| Formula | System | Method | Remark | Core-level F 1s binding-energy shift (relative to F bonded to W in gaseous WF6) [eV] |
|---|---|---|---|---|
| amorphous Al2O3 with 7.2 F atoms/nm² | F atom (bonded to W, and to Al of the surface; one of 3 alike) of intact adsorbed WF6, coverage 0.90 per nm² | PBEsol ΔSCF on r2SCAN+rVV10 geometries | not checked against measurements; one small patch, and a learned potential made the glass; the surface is metastable, as it has a lower form; a bond of the surface opens | -0.81 |